We ran PBEsol on a Mo-on-Mn substitution (MoMn) in MnPdGe (space group No. 189) (site fraction 1/9) and found that its DOS near E$_F$ (about ±0.4 eV) is 0.462 states/eV per atom, its spin polarization near the Fermi level is -28.34 %, its net magnetic moment of the simulation cell (spin only) is 28.41 Bohr magnetons and its maximum local spin moment is 3.529 Bohr magnetons.
In experiments on SiC (3C, F-43m), the smallest direct gap is 6.0 eV (298 K). We ran HSE06 on 2H-SiC (space group P63mc) and found that its calculated minimum direct band gap is 5.088 eV.